Calculated properties

compound & system & functional & remark & result \\
\hline
amorphous SiO2 between Mo(110) electrodes with 1.8 more O per nm² & O atom (bonded to 2 Si at 1.62 to 1.72 Å and 1 Mo at 2.42 Å; 2.3 Å into the amorphous SiO2 from the electrode's outer plane) in a stack & PBEsol ΔSCF on r2SCAN geometries & atoms' shifts narrowly missed their lab check; one small model of the interface; the stack has a lower, rebuilt form; the oxide's binding energies are probably too high & O 1s CEBE (zero at E_F, scale calibrated to one measured line) 532.37 eV \\
reduced-density amorphous SiO2 & one He atom, at rest in the lowest-energy site of one cell, centered 3.17 Å from the nearest atom of the pristine glass, shortest contact He–O 3.17 Å & r2SCAN+rVV10 & the glass is a bond-switching model & highest harmonic vibrational wavenumber of the guest in the rigid glass 70 cm^-1 \\
reaction HF* → F* + H* on Si/Ti-terminated C54-TiSi2(131) (axes a < b < c) & - & harmonic transition-state theory on RPBE//rev-vdW-DF2 & - & log10 k_fwd (s⁻¹) at 200 °C 12.9; log10 k_fwd (s⁻¹) at 300 °C 12.9; log10 k_fwd (s⁻¹) at 400 °C 12.8; lg(k_rev/s⁻¹) at 300 °C, site-normalised, unit coverages 0.8; log10 of the reaction probability per gas-surface collision at 300 °C 0.0 \\
amorphous Ga-Zn-O with Ga:Zn = 1:5 & Zn atom (neighbours O at 1.97, 1.98, 1.98 and 2.00 Å; nearest metal Zn at 2.79 Å; 3.03 Å from the defect) at interstitial H (charge 0; as H on metal; nearest metals Zn at 1.7 Å, Zn at 1.7 Å, Ga at 2.9 Å, Zn at 3.0 Å and Zn at 3.1 Å) & HSE06 on r2SCAN geometries & a learned potential made the glass; the structure isn't a minimum in HSE06; this form is never the stable one in HSE06 & l = 0 component of the spin population in the atom's PAW augmentation sphere -0.002 electrons; p-projected spin density integrated over the atomic PAW sphere -0.001 electrons; local d spin magnetization in the PAW sphere 0.004 electrons \\
neutral H atom interacting with a neutral Cr atom in vacuum & lowest-energy electronic solution found, classical scattering integral over the repulsive part of the pair potential, energy as E_CM & scalar-relativistic CCSD(T) & not checked against measurements; less sure, as one determinant describes the pair poorly & elastic momentum-transfer cross section Q_m at 1000 eV 0.117 Å²; elastic momentum-transfer cross section Q_m at 3000 eV 0.0322 Å² \\
amorphous Ta2O5 with 4.7 OH per nm², carrying the product of O-H* + Ru(tmm)(CO)3 → O-Ru(CO)3(tmm·H)* & reaction Ru(CO)3(tmm·H)* + H2 → RuH(CO)3(tmm·H)* + H* (with that H on an atom that held the fragment, and then RuC7H8O3 leaves to the gas), 1.27 nm² cell, gas at 10 Pa & transition-state theory on r2SCAN+rVV10 & not checked against measurements; one patch of a glass that a learned potential made; the slab has a lower form & log10 k_des (k_des in s⁻¹) for the gaseous product at 250 °C 9.7; log10 γ (γ = reaction probability per collision) at 250 °C -10.0 \\
hexafluorobutadiene adsorbed on hydroxylated anatase TiO2(001), with 4.7 terminal OH per nm² & adsorbed as the whole molecule, 0.78 per square nanometre & r2SCAN+rVV10 & the real surface's reconstruction is left out & distortion energy of the surface on adsorption 0.02 eV; ΔE_def of the adsorbate 0.01 eV; interaction energy between the distorted adsorbate and distorted surface -0.61 eV; adsorption energy contribution from nonlocal vdW correlation -0.35 eV \\
pristine Pt(111) & Mo atom (in Cl2MoO; bonded to O and 2 Cl, and to 3 Pt of the surface) of the adsorbed product of the step MoO2Cl2 → MoOCl2* + O*, coverage = 0.94/nm2 & r2SCAN+rVV10 & the program warned about the relaxation's electronic state; the product may have lower forms & interatomic distance between bonded Mo and O atoms 1.66 Å; interatomic distance between bonded Mo and Cl atoms 2.28 Å; d_min(Mo_ads–Pt_surf) 2.58 Å; d_max(Mo–Pt) to the surface 3.00 Å; z − z(top heavy atom of the adsorbate-free surface) 2.3 Å \\
gaseous RuF3Cl & name: chlorotrifluororuthenium & B2GP-PLYP-D3(BJ)//ωB97X-D3(BJ) & not checked against measurements & anion VDE 4.61 eV \\
amorphous In2O3 & O atom (bonded to 4 In; 2.45 Å from the defect) at interstitial H (charge -1; as H on metal; nearest metals In at 1.8 Å, In at 2.3 Å, In at 2.5 Å, In at 2.5 Å and In at 3.2 Å) & r²SCAN & not checked against measurements; a learned potential made the glass; usually not the lowest form at this charge; without the cell's charged background, about 0.2 eV higher per unit of positive charge; with the core hole its sign may differ & initial-state O 1s core-level binding energy shift relative to the O average in the defect-free film 0.10 eV; change in the atom's initial-state O 1s binding energy on introducing the defect 0.20 eV \\
single In atom on unsupported 1H-phase MoTe2 monolayer with one Mo atom removed & - & r2SCAN+rVV10 & not checked against measurements; a trap on the path costs more to leave; assumes that the spin changes freely; leaving the opening costs more & penetration barrier through the sheet from the landing site 0.41 eV \\
an isolated pair of neutral Ti and Hf atoms & lowest electronic state found, the interaction energy over the bare nuclei's repulsion & scalar-relativistic r2SCAN & not checked against measurements & screening function at r = 0.3 Å 0.117; screening function at r = 0.35 Å 0.0909; screening function at r = 0.4 Å 0.0709; screening function at r = 0.45 Å 0.0554; screening function at r = 0.5 Å 0.0438; screening function at r = 0.6 Å 0.0286 \\
C2H5⁻ + Br dissociation channel of electron attachment to an isolated C2H5Br molecule & parent molecule: bromoethane & r2SCAN-D4//ωB97X-D3(BJ) & not checked against measurements & E_th (thermochemical, 0 K) 3.26 eV \\
InGaZnO4 with an amorphous structure & H atom (neighbours In at 1.79 Å (which has 5 O), In at 1.79 Å (5 O); nearest O at 2.45 and 2.49 Å) at interstitial H (charge -1; as H on metal; nearest metals In at 1.8 Å, In at 1.8 Å, Ga at 2.7 Å, Ga at 3.1 Å and In at 3.2 Å) & HSE06 on r2SCAN geometries & such values missed their lab check, which had only other elements; a learned potential made the glass; usually not the lowest form at this charge & quadrupolar coupling C_Q(²H) 0.108 MHz; EFG asymmetry parameter η 0.03 \\
an isolated pair of neutral Zn atoms & lowest electronic state found, head-on collision, by centre-of-mass energy & scalar-relativistic ωB97M-V & not checked against measurements & minimum approach distance at an energy of 1 eV 2.172 Å; minimum approach distance at an energy of 3 eV 1.863 Å; minimum approach distance at an energy of 10 eV 1.541 Å; minimum approach distance at an energy of 30 eV 1.269 Å; minimum approach distance at an energy of 100 eV 1.007 Å; minimum approach distance at an energy of 300 eV 0.781 Å \\
Hf0.5Zr0.5O2:Gd,F (P21/c monoclinic) with 6.25% cation-site Gd and 3.12% anion-site F & no applied stress, one SQS realization with cell contents Hf15Zr15Gd2O62F2 & HSE06 on r2SCAN+rVV10 geometries & not checked against measurements; 4f levels left out & highest occupied level relative to that of the polar Pca2_1 phase, aligned at the anions 0.00 eV; conduction band minimum relative to that of the polar Pca21 phase (aligned at the anions) -0.24 eV \\